Simulation summary

[ωB97M-V//ωB97X-D3(BJ)] gas-phase decomposition of the GeH(OH)⁻ anion to OH⁻ and neutral GeH (remark: not checked against measurements): 0 K dissociation energy = 3.06 eV
[ωB97M-V//ωB97X-D3(BJ)] gas-phase dissociation TaPhF4⁺ → TaF4 + Ph⁺ (remark: not checked against measurements): 0 K dissociation energy = 2.34 eV
[ωB97M-V//ωB97X-D3(BJ)] gas-phase dissociation MgH(NMe2)⁺ → MgH⁺ + NMe2 (remark: not checked against measurements): 0 K dissociation energy = 2.55 eV
[ωB97M-V//ωB97X-D3(BJ)] bond cleavage in gaseous SOF2⁻ yielding SOF⁻ and a neutral F atom (remark: not checked against measurements): 0 K dissociation energy = 3.79 eV
[ωB97M-V//ωB97X-D3(BJ)] bond cleavage in gaseous BiF4⁻ yielding BiF3⁻ and a neutral F atom (remark: not checked against measurements): 0 K dissociation energy = 4.75 eV
[ωB97M-V//ωB97X-D3(BJ)] formation of ZrH2F⁺ by gas-phase elimination of atomic F from the rearranged molecular ion ZrH2F2⁺ (remark: not checked against measurements): 0 K dissociation energy = 5.79 eV
[ωB97M-V//ωB97X-D3(BJ)] gas-phase dissociation LaMe2(OH)⁻ → LaMe(OH)⁻ + CH3 (remark: not checked against measurements): 0 K dissociation energy = 2.51 eV
[ωB97M-V//ωB97X-D3(BJ)] gas-phase dissociation SnMe2(OH)2⁺ → SnMe(OH)2 + CH3⁺ (remark: not checked against measurements): 0 K dissociation energy = 3.08 eV
[ωB97M-V//ωB97X-D3(BJ)] bond cleavage in gaseous CoHF⁻ yielding CoF⁻ and a neutral H atom (remark: not checked against measurements): 0 K dissociation energy = 3.11 eV
[ωB97M-V//ωB97X-D3(BJ)] gas-phase dissociation Ru(C6H6)(C4H6)⁺ → Ru(C6H6) + 1,3-C4H6⁺, ligand: butadiene (remark: not checked against measurements): 0 K dissociation energy = 5.85 eV
[ωB97M-V//ωB97X-D3(BJ)] gas-phase dissociation SnMe3I⁻ → SnMe3⁻ + I (remark: not checked against measurements): 0 K dissociation energy = 1.97 eV
[ωB97M-V//ωB97X-D3(BJ)] gas-phase dissociation MoCp2H⁺ → MoCp2⁺ + H (remark: not checked against measurements): 0 K dissociation energy = 2.45 eV